Calculated properties

Task: estimate the DFT-PBEsol result for AlGa3N2Sb2 [Cm] (at 4.5 GPa).
Answer: DOS within ~0.2 eV of E_F 0.212 states/eV per atom